Computed values

We ran r²SCAN+rVV10 on the reaction O-H* + HfCl4 → O-HfCl3* + HCl at a full inhibitor layer of aniline (bound by aniline + OH* → C6H6N* + H2O; 4.6 per nm²), less one molecule per cell, on hydroxylated (-111) surface of monoclinic HfO2 with terminal and bridging OH coverages of 2.3 and 2.3 nm⁻², respectively (1.31 nm² periodic slab model) and found that its Bader charge of the reacting H atom at the transition state is 0.39 e, its Bader charge of the reacting Hf atom at the transition state is 2.54 e and its Bader charge of the reacting Cl atom at the transition state is -0.38 e.

When the reaction O-H* + MoO2Cl2 → O-MoO2Cl* + HCl at a full inhibitor layer of benzoic acid (bound by PhCOOH + OH* → C7H5O2* + H2O; 3.4 per nm²) on amorphous SiO2 with 4.1×10¹⁴ OH/cm² (1.45 nm² periodic slab model) is calculated with r²SCAN+rVV10 (remark: one patch of a glass that a learned potential made; the slab has a lower form), the Bader charge of the reacting O atom at the transition state is -1.42 e, the Bader charge of the reacting H atom at the transition state is 0.46 e, the Bader charge of the reacting Mo atom at the transition state is 2.54 e and the Bader charge of the reacting Cl atom at the transition state is -0.43 e.

We ran transition-state theory on r²SCAN+rVV10 on Mo(CO)6 adsorbed on a full inhibitor layer of aniline (bound by aniline → C6H6N* + ½ H2; 2.7 per nm²) on W(110) (clean surface) (1.48 nm² slab cell, gas phase at 10 Pa) (remark: not checked against measurements; with estimated vibrations) and found that its log10 of the equilibrium fractional coverage by the intact molecule, ignoring reactions (250 °C) is -7.3.

When the reaction MoO2Cl2 → MoO2Cl* + Cl* at a full inhibitor layer of aniline (bound by aniline → C6H6N* + ½ H2; 3.0 per nm²), less one molecule per cell, on Rh(111) (clean surface) (0.99 nm² slab cell, gas phase at 10 Pa) is calculated with transition-state theory on optB88-vdW//r²SCAN+rVV10 (remark: not checked against measurements; its electronic state is in doubt; r2SCAN+rVV10's magnetism here may be an artefact; with estimated vibrations), the Arrhenius activation energy of the reaction from the adsorbed state (400 °C) is 0.94 eV, the log10 of the rate constant of the reaction from the adsorbed state in s⁻¹ (400 °C) is 6.2, the log10 of the reverse rate constant in s⁻¹ (400 °C) is 11.7 and the log10 of the forward rate per site in s⁻¹, ignoring the reverse reaction (400 °C) is 4.2.

We ran RPBE//r²SCAN+rVV10 on the reaction HfCp(OMe)3 → Hf(OMe)3* + C5H5* (HfCp(OMe)3 = (cyclopentadienyl)trimethoxohafnium) on clean C54-TiSi2(001) (1.57 nm² periodic slab model) (remark: not checked against measurements; other bonds change too; the slab has a lower form) and found that its reaction energy (from the separated reactants to the adsorbed products) is -0.72 eV.

When triisobutylaluminium adsorbed on a-Si3N4 surface bearing 4.3 NH2 groups and 4.3 NH groups per nm² (2.33 nm² periodic slab model) is calculated with transition-state theory on optB88-vdW//r²SCAN+rVV10 (remark: not checked against measurements; one patch of a glass that a learned potential made; the slab has a lower form), the Arrhenius activation energy of molecular desorption (250 °C) is 2.02 eV, the log10 of the rate constant of molecular desorption in s⁻¹ (150 °C) is -4.1, the log10 of the rate constant of molecular desorption in s⁻¹ (250 °C) is 0.5, the log10 of the rate constant of molecular desorption in s⁻¹ (350 °C) is 3.7 and the log10 of the rate constant of molecular desorption in s⁻¹ (450 °C) is 5.9.

When the reaction O-H* + MoO2Cl2 → O-MoO2Cl* + HCl at a full inhibitor layer of acetylacetone (enol) (bound by Hacac + OH* → C5H7O2* + H2O; 2.8 per nm²), less one molecule per cell, on wurtzite CoO(0001) with 5.7 bridging OH per nm² (a model of cobalt's native oxide) (1.40 nm² cell) is calculated with rev-vdW-DF2//r²SCAN+rVV10 (remark: not checked against measurements; other bonds change too; this method nearly closes the oxide's gap), the reaction energy (from the separated reactants to the adsorbed products) is -2.75 eV and the reaction energy (from the separated reactants to the separated products) is -2.25 eV.

We ran transition-state theory on optB88-vdW//r²SCAN+rVV10 (no better than guessing on published processes) on the initial uptake of tricarbonyl(1,3-cyclohexadiene)ruthenium with no inhibitor on bare Co(0001) versus amorphous SiO2 with 4.1 OH per nm² (precursor at 10 Pa) (remark: r2SCAN+rVV10 missed its lab check on sticking probabilities; first steps on ideal surfaces, not a film's selectivity; one patch of a glass that a learned potential made; the limits are for a further step that takes 1 s or no time; the slab has a lower form; this approach missed its lab check on selectivity; uptake on Co(0001) may be too high; uptake on SiO2 may be too low) and found that its lower limit of log10 of the uptake rate on Co(0001) over that on SiO2 (150 °C) is 1.5, its lower limit of log10 of the uptake rate on Co(0001) over that on SiO2 (250 °C) is 2.3, its lower limit of log10 of the uptake rate on Co(0001) over that on SiO2 (350 °C) is 2.8, its upper limit of log10 of the uptake rate on Co(0001) over that on SiO2 (150 °C) is 10.0, its upper limit of log10 of the uptake rate on Co(0001) over that on SiO2 (250 °C) is 10.7 and its upper limit of log10 of the uptake rate on Co(0001) over that on SiO2 (350 °C) is 9.7.

We ran optB88-vdW//r²SCAN+rVV10 on the reaction MoF6 → MoF5* + F* on clean NiAl(110) (0.92 nm² periodic slab model) (remark: r2SCAN+rVV10 missed its lab check on barriers; a higher saddle may lie on the way; a lower path may exist; other bonds change too) and found that its transition-state energy (relative to the separated reactants) is -2.82 eV.

When the reaction Ru(EtCp)2 → C14H17Ru* + H* (by C-H scission; Ru(EtCp)2 = bis(ethylcyclopentadienyl)ruthenium) at a full inhibitor layer of bis(dimethylamino)dimethylsilane (bound by SiMe2(NMe2)2 + H* → SiC4H12N* + C2H7N; 2.0 per nm²) on amorphous MoO3 with an OH density of 4.1 nm⁻², as a model of native Mo oxide (1.46 nm² slab cell, gas phase at 10 Pa) is calculated with transition-state theory on HSE06-D3(BJ)//r²SCAN+rVV10 (remark: not checked against measurements; a structure isn't fully relaxed; from a constrained structure, not a true saddle; its electronic state is in doubt; one patch of a glass that a learned potential made; with estimated vibrations), the Arrhenius activation energy of the reaction from the adsorbed state (250 °C) is 2.10 eV, the log10 of the rate constant of the reaction from the adsorbed state in s⁻¹ (250 °C) is -6.6, the log10 of the reverse rate constant in s⁻¹ (250 °C) is -2.5 and the log10 of the forward rate per site in s⁻¹, ignoring the reverse reaction (250 °C) is -14.0.

When the reaction O-H* + HfCl4 → O-HfCl3* + HCl on Si-OH/Ge-H-terminated Si0.5Ge0.5(100), every dimer having OH on its Si and H on its Ge, on alternate sides of the row (1.22 nm² slab cell, gas phase at 10 Pa) is calculated with transition-state theory on HSE06-D3(BJ)//r²SCAN+rVV10 (remark: r2SCAN+rVV10 missed its lab check on sticking probabilities; one random arrangement of the alloy), the Arrhenius activation energy of the reaction from the adsorbed state (250 °C) is 0.64 eV, the log10 of the rate constant of the reaction from the adsorbed state in s⁻¹ (250 °C) is 6.6, the log10 of the reverse rate constant in s⁻¹ (250 °C) is 9.1 and the log10 of the reaction probability per collision (250 °C) is 0.0.

We ran transition-state theory on rev-vdW-DF2//r²SCAN+rVV10 on the reaction Ru(EtCp)2 → C14H17Ru* + H* (by C-H scission, on the surface's metal atoms; Ru(EtCp)2 = bis(ethylcyclopentadienyl)ruthenium) at a full inhibitor layer of (dimethylamino)trimethylsilane (bound by SiMe3(NMe2) → SiC3H9* + C2H6N*; 1.1 per nm²), less one molecule per cell, on Mo(110) + (2×1)-O(3-fold hollow) at θ = 1/2 (1.82 nm² slab cell, gas phase at 10 Pa) (remark: not checked against measurements; with estimated vibrations) and found that its Arrhenius activation energy of the reaction from the adsorbed state (250 °C) is 0.70 eV, its log10 of the rate constant of the reaction from the adsorbed state in s⁻¹ (250 °C) is 6.8, its log10 of the reverse rate constant in s⁻¹ (250 °C) is 6.0 and its log10 of the reaction probability per collision (250 °C) is -3.1.

We ran optB88-vdW//r²SCAN+rVV10 on WOCl4 adsorbed on a full inhibitor layer of aniline (bound by aniline + OH* → C6H6N* + H2O; 4.5 per nm²), less one molecule per cell, on amorphous Al2O3 with 7.2×10¹⁴ OH/cm² (1.11 nm² periodic slab model) (remark: not checked against measurements; one patch of a glass that a learned potential made; the slab has a lower form) and found that its molecular adsorption energy (negative if bound) is -0.91 eV.

We ran transition-state theory on rev-vdW-DF2//r²SCAN+rVV10 on H2O adsorbed on a full inhibitor layer of methanesulfonic acid (bound by MeSO3H → CH3SO3* + ½ H2; 5.7 per nm²) on Ru(0001) (clean surface) (1.57 nm² slab cell, gas phase at 10 Pa) (remark: r2SCAN+rVV10 missed its lab check on layers' densities and losses; the reference surface relaxed to a lower form) and found that its log10 of the equilibrium fractional coverage by the intact molecule, ignoring reactions (250 °C) is -6.5.

When MoCl5 adsorbed on a full inhibitor layer of aniline (bound by aniline → C6H6N* + ½ H2; 3.7 per nm²) on Cu(110) (clean surface) (1.08 nm² slab cell, gas phase at 10 Pa) is calculated with transition-state theory on rev-vdW-DF2//r²SCAN+rVV10 (remark: not checked against measurements; each molecule is taken to wait as the bound ion; it binds more strongly between the inhibitors; the adsorbed precursor is ionized, so this holds only at about one per cell; with estimated vibrations), the log10 of the equilibrium fractional coverage by the intact molecule, ignoring reactions (400 °C) is -5.1.

When the reaction CoCp2 → C10H9Co* + H* (by C-H scission; CoCp2 = bis(cyclopentadienyl)cobalt) at a full inhibitor layer of aniline (bound by aniline → C6H6N* + ½ H2; 2.0 per nm²), less one molecule per cell, on Co(0001) (clean surface) (1.47 nm² slab cell, gas phase at 10 Pa) is calculated with transition-state theory on rev-vdW-DF2//r²SCAN+rVV10 (remark: not checked against measurements; an unconfirmed saddle; its electronic state is in doubt; with estimated vibrations), the log10 of the reverse rate constant in s⁻¹ (250 °C) is 4.5.

We ran transition-state theory on rev-vdW-DF2//r²SCAN+rVV10 (no better than guessing on published processes) on the initial uptake of tricarbonyl(trimethylenemethane)ruthenium with no inhibitor on bare Ru(0001) versus hydroxylated monoclinic HfO2(-111), with 2.3 terminal OH and 2.3 bridging OH per nm² (precursor at 10 Pa) (remark: this method missed its lab check on sticking probabilities; first steps on ideal surfaces, not a film's selectivity; the limits are for a further step that takes 1 s or no time; this approach missed its lab check on selectivity; uptake on Ru(0001) may be too high) and found that its lower limit of log10 of the uptake rate on Ru(0001) over that on crystalline HfO2 (150 °C) is 7.0, its lower limit of log10 of the uptake rate on Ru(0001) over that on crystalline HfO2 (250 °C) is 6.8, its lower limit of log10 of the uptake rate on Ru(0001) over that on crystalline HfO2 (350 °C) is 6.7, its upper limit of log10 of the uptake rate on Ru(0001) over that on crystalline HfO2 (150 °C) is 13.2, its upper limit of log10 of the uptake rate on Ru(0001) over that on crystalline HfO2 (250 °C) is 13.4 and its upper limit of log10 of the uptake rate on Ru(0001) over that on crystalline HfO2 (350 °C) is 12.0.

When MoCl5 adsorbed on a full inhibitor layer of isopropanol (bound by iPrOH → C3H7O* + ½ H2; 5.0 per nm²) on clean TiN(100) (1.78 nm² slab cell, gas phase at 10 Pa) is calculated with transition-state theory on rev-vdW-DF2//r²SCAN+rVV10 (remark: not checked against measurements; each molecule is taken to wait as the bound ion; the adsorbed precursor is ionized, so this holds only at about one per cell; with estimated vibrations), the log10 of the equilibrium fractional coverage by the intact molecule, ignoring reactions (400 °C) is -1.3.

When the reaction C5H7O2* + H2O → Hacac + OH* at a full inhibitor layer of acetylacetone (enol) (bound by Hacac → C5H7O2* + ½ H2; 2.4 per nm²) on Pt(111) (clean surface) (1.67 nm² slab cell, gas phase at 10 Pa) is calculated with transition-state theory on r²SCAN+rVV10 (remark: this method missed its lab check on layers' densities and losses; a higher saddle may lie on the way), the Arrhenius activation energy of the reaction from the adsorbed state (250 °C) is 1.41 eV, the log10 of the prefactor of the reaction from the adsorbed state in s⁻¹ (250 °C) is 12.2, the log10 of the rate constant of the reaction from the adsorbed state in s⁻¹ (250 °C) is -1.4 and the log10 of the reaction probability per collision (250 °C) is -13.4.

When (dimethylamino)trimethylsilane adsorbed on bare cubic TaN(100), distorted (1.54 nm² cell, gas at 10 Pa) is calculated with transition-state theory on optB88-vdW//r²SCAN+rVV10 (remark: not checked against measurements; a structure isn't fully relaxed; its electronic state is in doubt; the ideal slab's distortion is peculiar to this cell), the log10 of the equilibrium fractional coverage by the intact molecule, ignoring reactions (250 °C) is -4.7.

When the reaction HfCp(NMe2)3 → Hf(NMe2)3* + C5H5* (HfCp(NMe2)3 = (cyclopentadienyl)tris(dimethylamido)hafnium) on Ir(111) (clean surface) (1.02 nm² periodic slab model) is calculated with rev-vdW-DF2//r²SCAN+rVV10 (remark: r2SCAN+rVV10 missed its lab check on barriers; crowded by its periodic images; the adsorbed molecule has a nearly broken bond), the activation barrier (from the adsorbed state) is 1.79 eV.